{"compound": "Ba2PbF6 (barium lead fluoride)", "space_group": "Immm", "system": "+0.8% biaxial strain parallel to (010)", "method": "r2SCAN meta-GGA", "remark": "without LO-TO splitting", "highest-frequency Γ mode without LO–TO splitting [1/cm]": 309}